DFT results

hexagonal La2O3 (space group P-3m1), Eu substituting for La, 1 in 18 | HSE06 | substitution energy: 1.53 eV
2H delafossite YCuO2, antimony on the copper site, 1 in 8 | LDA (remark: doubtful: it includes the strain energy of another functional's geometry) | substitution energy: 1.46 eV
LaNiGe (space group P63/mmc), (11-20) surface, 4.1 Å film | r2SCAN+rVV10 | surface energy: 1.49 J/m²
LaRuPd2Al4 (space group R-3m) | rMS-RPBEl | density of states within about 0.4 eV of the Fermi level: 0.410 states/eV per atom
Ag2ZnIn (space group I4/mmm) | PET-OMat-S (machine-learned potential) | elastic constant C11: 69.35 GPa | elastic constant C12: 69.85 GPa | elastic constant C13: 60.25 GPa | elastic constant C33: 65.00 GPa | elastic constant C44: 13.02 GPa
L12 FePd3, tantalum on the palladium site, 1 in 24 | rev-vdW-DF2 (remark: doubtful: the average over energy may be far from the value at the Fermi level itself, and can even change the other way) | density of states within about 0.4 eV of the Fermi level: 1.015 states/eV per atom | spin polarisation near the Fermi level: -55.31 %
NpOS (space group P4/nmm, tetragonal), neutral oxygen vacancy defect, 24-atom cell | HSE06 | net spin moment of the cell: 25.99 μB | largest spin moment on one atom: 2.770 μB
Sr2PdCuAs2 (space group P-6m2, hexagonal), calcium on the strontium site, 1 in 8 | r2SCAN (remark: doubtful: the k-mesh, or the interpolation on it, may be too coarse) | density of states within about 0.4 eV of the Fermi level: 0.257 states/eV per atom